When AgCrTiS4 (No. 1) is calculated with r2SCAN, the volume is 19.8 Å³ per atom.
When PtBiAs (No. 198) is calculated with r2SCAN, the volume is 21.8 Å³ per atom.